Calculated properties

Compound  Case  Theory  Remark  Result
reaction Si3H8* + F* → SiH3SiH2SiH2* + HF* on Si-terminated PtSi(011) (axes b < a < c) precovered with 5.1 F per nm²  1.58 nm² cell  rev-vdW-DF2  this method missed its lab check on clean surfaces' barriers; the clean surface's value is doubtful  difference in gas-referenced transition-state energy between the covered and clean surfaces (covered − clean) 1.13 eV
amorphous Ga-Zn mixed oxide with a molar Ga-to-Zn ratio of 5:1  O atom (of a hydroxyl; neighbours Ga at 1.84 Å (which has 4 O), Zn at 2.08 Å (4 O); H at 0.981 Å; 0.98 Å from the defect) at interstitial H (charge +1; as a hydroxyl; nearest metals Ga at 2.4 Å, Zn at 2.5 Å, Ga at 3.0 Å, Ga at 3.1 Å and Ga at 3.2 Å), 1 eV broadening, energy scale calibrated to ZnO's measured peak  r²SCAN with a full core hole  such values missed their lab check; a learned potential made the glass  O K-edge onset energy (σ = 0.25 Mb) 533.95 eV; absorption-weighted mean photon energy ⟨E⟩ at the O K edge from 528 to 548 eV 539.16 eV; photon energy of the 1st of 2 absorption maxima at the oxygen K edge 537.7 eV; E<sub>peak</sub> (O K-edge XAS, 2nd of 2 peaks) 542.6 eV
Ir(EtCp)(cod) adsorbed on Ir(211) precovered with 7.7 NH per nm²  1.82 nm² cell, cod: 1,5-cyclooctadiene  rev-vdW-DF2  this method missed its lab check on clean surfaces; an adsorbed state may be short-lived; an adsorbate's ring lies on the surface, and has nearly left its metal; it binds differently on the clean surface  ΔΔE_ads vs. clean surface (positive = weaker binding) 3.28 eV
tetragonal strontium titanium trioxide  substitutional osmium impurity at the titanium site, charge 0, spin 1, about C1 symmetry, nucleus: Os with 6 O at 1.93 to 2.00 Å, part of the defect and with the most spin  PBEsol on HSE06 geometries  some of the distortion may be the host's own  net unpaired spin inside the atomic Voronoi polyhedron 1.142 electrons